compound; symmetry; functional; elastic stiffness C46 [GPa]
Sc3O3N; #11; r2SCAN meta-GGA; 0.5